Simulation summary

Task: estimate the HSE06-D3(BJ) on r2SCAN+rVV10 geometries result for a bilayer of WSiGeN4 (N-Si-N-W-N-Ge-N from the bottom) on MoSi2N4 in AbBcBbA AbBcBbA stacking (bottom-up stacking notation, uppercase anions, strained into a commensurate 1×1 cell) (remark: not checked against measurements; sensitive to the layer spacing, which this method didn't relax).
Answer: energy relative to AbBcBbA BcCaCcB stacking 94.11 meV per unit cell